Task: estimate the DFT-r2SCAN result for Na4SnS4 (sodium orthothiostannate) (P-42_1c, tetragonal) (temperature: 300 K).
Answer: κL,a 1.0 W m-1 K-1, b-axis lattice thermal conductivity 1.0 W m-1 K-1 and κL along c 1.2 W m-1 K-1

Task: estimate the r2SCAN+rVV10 result for Rb3KTl4Cl8 (R-3m, rhombohedral).
Answer: average on-site force constant of Rb 38 N/m, average on-site force constant of K 29 N/m, average on-site force constant of Tl 26 N/m and average on-site force constant of Cl 29 N/m

Task: estimate the HSE06 + SOC result for holes in RbNaS (P4/nmm, tetragonal).
Answer: Seebeck coefficient at 600 K and a carrier concentration of 1e+18 cm⁻³ 750 μV/K, Seebeck coefficient at 600 K and a carrier concentration of 1e+19 cm⁻³ 552 μV/K, Seebeck coefficient at 600 K and a carrier concentration of 1e+20 cm⁻³ 357 μV/K and Seebeck coefficient at 600 K and a carrier concentration of 1e+21 cm⁻³ 188 μV/K

Q: What does DFT-r2SCAN give for fct iron platinum?
A: The one-dimensional r.m.s. amplitude of vibration of iron atoms at 298 K is 0.079 Å and the one-dimensional r.m.s. amplitude of vibration of platinum atoms at 298 K is 0.067 Å.

Task: estimate the DFT-r2SCAN result for SrCaZnP2 (Cmc2_1, orthorhombic).
Answer: largest thickness-shear coupling k² 17.8 %, highest e31,f under substrate clamping 1.38 C m⁻² and largest energy harvesting figure of merit e31,f²/ε 11.6 GPa

Q: What does HSE06 + SOC give for mobile electrons in CrB-type vanadium monoboride?
A: The Seebeck coefficient at 900 K and a carrier concentration of 1e+18 cm⁻³ is -40 μV/K, the Seebeck coefficient at 900 K and a carrier concentration of 1e+19 cm⁻³ is -40 μV/K, the Seebeck coefficient at 900 K and a carrier concentration of 1e+20 cm⁻³ is -39 μV/K and the Seebeck coefficient at 900 K and a carrier concentration of 1e+21 cm⁻³ is -38 μV/K.

Q: What does DFT-r2SCAN give for RbMgBO3 (P2_13, cubic)?
A: The average vibrational frequency of the rubidium atoms is 96 cm-1, the average vibrational frequency of the magnesium atoms is 302 cm-1, the average vibrational frequency of the boron atoms is 923 cm-1 and the average vibrational frequency of the oxygen atoms is 466 cm-1.

Task: estimate the DFT-r2SCAN result for La2ZnTi3O10 (I-4m2, tetragonal) (remark: without LO-TO splitting).
Answer: highest-frequency Γ mode without LO–TO splitting 837 cm-1